First-principles data

Within r2SCAN, CaMg4Au2 in P42/mnm is found to have a shear modulus of 21.2 GPa, a Young's modulus of 56.4 GPa, a Poisson ratio of 0.33, a density of 5.75 g/cm³, a hydrostatic bulk modulus of 54.6 GPa and a universal anisotropy index of 2.0.

Within r2SCAN, Sr5SnGe2 in I4/mcm is found to have a states at Fermi level with spin-orbit coupling of 0.12 per eV per atom.

strontium thorium sulfide (SrThS3) in Pnma was studied in r2SCAN + spin-orbit coupling, where its valence spin splitting equals 0.00 meV, its valence spin splitting coefficient α equals 0.00 eV Å, its conduction spin splitting equals 0.00 meV and its conduction spin splitting coefficient α equals 0.00 eV Å.

In2ZnCl2F2 in C2/m was studied in r2SCAN+rVV10, where its nearest neighbours (Zn–F) equals 2.04 Å, its nearest neighbours (Zn–Cl) equals 2.44 Å and its nearest neighbours (In–F) equals 2.45 Å.